Simulation summary

According to HSE, Cu on Si's site in 4H-SiC (space group P63mc) (on the 2b site with 4 C neighbours at a mean 1.89 Å) (remark: this method missed its lab check on levels) has a free-to-bound emission linewidth at room temperature (electron capture in charge state 0) of 0.36 eV. At the DD-RSH-CAM level, palladium in an interstitial position (Pd_i) in zirconia (ZrO2) (space group Pca2_1, #29) (remark: a lower state may be missing; this method missed its lab check on levels) shows a free-to-bound emission linewidth at room temperature (electron capture in charge state +2) of 0.82 eV. According to DD-RSH-CAM, substitutional molybdenum on the aluminum site (Mo_Al) in YAG (YAG) (lattice site of multiplicity 16 and Wyckoff letter a, bonded to 6 O, bond lengths averaging 1.92 Å) has an emission linewidth at room temperature for hole capture by the 0 charge state of 0.77 eV. According to DD-RSH-CAM, substitutional cobalt on the zinc site (Co_Zn) in indium gallium zinc oxide (ZnInGaO4) (space group R3m, #160) (remark: this method missed its lab check on levels) has an emission linewidth at room temperature for hole capture by the 0 charge state of 0.72 eV. At the DD-RSH-CAM level, substitutional tantalum on the hafnium site (Ta_Hf) in monoclinic hafnium oxide (space group P2_1/c, #14) (remark: this method missed its lab check on levels) shows an emission linewidth at room temperature for hole capture by the 0 charge state of 0.68 eV. At the HSE level, substitutional copper on the zirconium site (Cu_Zr) in HZO (HfZrO4) (space group P2_1, #4) (alloy with an ordered atomic arrangement) (remark: this method missed its lab check on levels) shows an emission linewidth at room temperature for hole capture by the -3 charge state of 0.78 eV. At the HSE level, substitutional titanium on the calcium site (Ti_Ca) in fluorite calcium fluoride (remark: this method missed its lab check on levels) shows a free-to-bound emission linewidth at room temperature (electron capture in charge state +2) of 0.89 eV. At the HSE level, copper in an interstitial position (Cu_i) in α-aluminum fluoride (space group R-3c, #167) (remark: a lower state may be missing; this method missed its lab check on levels) shows a free-to-bound emission linewidth at room temperature (electron capture in charge state +2) of 0.90 eV. According to HSE, Co on Y's site in YAl3N4 (space group Cm) (an ordered alloy) (remark: this method missed its lab check on levels) has an emission linewidth at room temperature for hole capture by the -1 charge state of 0.56 eV. At the DD-RSH-CAM level, cobalt in an interstitial position (Co_i) in corundum-type gallium oxide (remark: a lower state may be missing; this method missed its lab check on levels) shows a free-to-bound emission linewidth at room temperature (electron capture in charge state +3) of 0.72 eV. At the DD-RSH-CAM level, substitutional sodium on the aluminum site (Na_Al) in In3AlAs4 (space group P-43m, #215) (alloy with an ordered atomic arrangement) (remark: may be too deep; not converged with the cell's size; a charge may not be stable) shows a free-to-bound emission linewidth at room temperature (electron capture in charge state -1) of 0.26 eV. According to HSE, substitutional cobalt on the magnesium site (Co_Mg) in normal spinel magnesium aluminate (remark: this method missed its lab check on levels) has a free-to-bound emission linewidth at room temperature (electron capture in charge state +1) of 0.80 eV. According to HSE, Ni on Ga's site in wurtzite GaN (space group P63mc) (remark: this method missed its lab check on levels) has an emission linewidth at room temperature for hole capture by the -1 charge state of 0.48 eV. According to DD-RSH-CAM, a substitutional aluminum atom (Al_C) in diamond (carbon) (remark: this method missed its lab check on levels) has a free-to-bound emission linewidth at room temperature (electron capture in charge state 0) of 0.41 eV. According to DD-RSH-CAM, interstitial Zn in tetragonal BaTiO3 (space group P4mm) (remark: the perfect host is probably unstable at 0 K; a lower state may be missing; this method missed its lab check on levels) has an emission linewidth at room temperature for hole capture by the +1 charge state of 0.73 eV. According to HSE, substitutional boron on the phosphorus site (B_P) in gallium phosphide (GaP) (remark: may be too deep) has a free-to-bound emission linewidth at room temperature (electron capture in charge state -1) of 0.30 eV.